Computed values

Rh2ZnAl (space group P4/mmm) | DFT (r2SCAN) | electric field gradient (EFG) V<sub>zz</sub> at rhodium nuclei: 0.39 ×10²¹ V/m² | Rh-site field-gradient asymmetry parameter: 0.00 | electric field gradient (EFG) V<sub>zz</sub> at zinc nuclei: 0.22 ×10²¹ V/m² | Zn-site field-gradient asymmetry parameter: 0.00 | magnitude of the Zn quadrupole coupling constant: 0.635 MHz | position of the highest-frequency peak in the zinc NQR spectrum: 0.191 MHz
HfTi<sub>4</sub>In (space group No. 65) | DFT (r2SCAN) | electric field gradient (EFG) V<sub>zz</sub> at hafnium nuclei: -12.3 ×10²¹ V/m² | Hf-site field-gradient asymmetry parameter: 0.17 | magnitude of the Hf quadrupole coupling constant: 1000 MHz | position of the highest-frequency peak in the hafnium NQR spectrum: 214 MHz | electric field gradient (EFG) V<sub>zz</sub> at indium nuclei: 6.83 ×10²¹ V/m² | In-site field-gradient asymmetry parameter: 0.02
AcBeGeH (space group No. 156) | DFT (r2SCAN) | electric field gradient (EFG) V<sub>zz</sub> at germanium nuclei: -3.15 ×10²¹ V/m² | Ge-site field-gradient asymmetry parameter: 0.00 | magnitude of the Ge quadrupole coupling constant: 14.9 MHz | position of the highest-frequency peak in the germanium NQR spectrum: 2.48 MHz | electric field gradient (EFG) V<sub>zz</sub> at hydrogen nuclei: 0.46 ×10²¹ V/m² | H-site field-gradient asymmetry parameter: 0.00
YV<sub>2</sub>Fe<sub>5</sub>Co<sub>5</sub> (space group No. 44) | DFT (r2SCAN) | electric field gradient (EFG) V<sub>zz</sub> at yttrium nuclei: 1.58 ×10²¹ V/m² | Y-site field-gradient asymmetry parameter: 0.24
Cs<sub>5</sub>Tl<sub>2</sub>Br<sub>12</sub> (space group No. 2) | r2SCAN+rVV10 | electric field gradient (EFG) V<sub>zz</sub> at thallium nuclei: 9.20 ×10²¹ V/m² | Tl-site field-gradient asymmetry parameter: 0.99
LaMg<sub>11</sub>Ag (space group No. 12) | DFT (r2SCAN) | electric field gradient (EFG) V<sub>zz</sub> at lanthanum nuclei: 2.90 ×10²¹ V/m² | La-site field-gradient asymmetry parameter: 0.14 | magnitude of the La quadrupole coupling constant: 14.5 MHz | position of the highest-frequency peak in the lanthanum NQR spectrum: 3.09 MHz | electric field gradient (EFG) V<sub>zz</sub> at silver nuclei: -2.68 ×10²¹ V/m² | Ag-site field-gradient asymmetry parameter: 0.20
AgRh2S4 (space group Fd-3m) | DFT (r2SCAN) | electric field gradient (EFG) V<sub>zz</sub> at silver nuclei: 0.00 ×10²¹ V/m² | electric field gradient (EFG) V<sub>zz</sub> at rhodium nuclei: -3.77 ×10²¹ V/m² | Rh-site field-gradient asymmetry parameter: 0.00 | electric field gradient (EFG) V<sub>zz</sub> at sulfur nuclei: -0.44 ×10²¹ V/m² | S-site field-gradient asymmetry parameter: 0.00 | magnitude of the S quadrupole coupling constant: 0.744 MHz
ScFe<sub>2</sub>NiC (space group No. 123) | DFT (r2SCAN) | electric field gradient (EFG) V<sub>zz</sub> at scandium nuclei: -1.77 ×10²¹ V/m² | Sc-site field-gradient asymmetry parameter: 0.00 | magnitude of the Sc quadrupole coupling constant: 9.40 MHz | position of the highest-frequency peak in the scandium NQR spectrum: 2.01 MHz | electric field gradient (EFG) V<sub>zz</sub> at iron nuclei: -4.79 ×10²¹ V/m² | Fe-site field-gradient asymmetry parameter: 0.34
Al(NH<sub>3</sub>)<sub>2</sub>Br<sub>3</sub> (space group No. 12) | r2SCAN+rVV10 | electric field gradient (EFG) V<sub>zz</sub> at aluminum nuclei: -4.69 ×10²¹ V/m² | Al-site field-gradient asymmetry parameter: 0.88 | magnitude of the Al quadrupole coupling constant: 16.6 MHz | position of the highest-frequency peak in the aluminum NQR spectrum: 4.48 MHz | electric field gradient (EFG) V<sub>zz</sub> at nitrogen nuclei: -4.10 ×10²¹ V/m² | N-site field-gradient asymmetry parameter: 0.07
Hf<sub>2</sub>FeZn (space group No. 123) | DFT (r2SCAN) | electric field gradient (EFG) V<sub>zz</sub> at zinc nuclei: 0.35 ×10²¹ V/m² | Zn-site field-gradient asymmetry parameter: 0.00 | magnitude of the Zn quadrupole coupling constant: 1.05 MHz | position of the highest-frequency peak in the zinc NQR spectrum: 0.314 MHz
C<sub>12</sub>H<sub>28</sub>O<sub>4</sub>P<sub>2</sub>Se<sub>4</sub> (space group No. 2) | r2SCAN+rVV10 | electric field gradient (EFG) V<sub>zz</sub> at phosphorus nuclei: -3.55 ×10²¹ V/m² | P-site field-gradient asymmetry parameter: 0.33
Na2Sc2ZrS6 (space group C2/m) | DFT (r2SCAN) | electric field gradient (EFG) V<sub>zz</sub> at sodium nuclei: -0.29 ×10²¹ V/m² | Na-site field-gradient asymmetry parameter: 0.09 | magnitude of the Na quadrupole coupling constant: 0.740 MHz | position of the highest-frequency peak in the sodium NQR spectrum: 0.371 MHz | electric field gradient (EFG) V<sub>zz</sub> at scandium nuclei: 0.44 ×10²¹ V/m² | Sc-site field-gradient asymmetry parameter: 0.02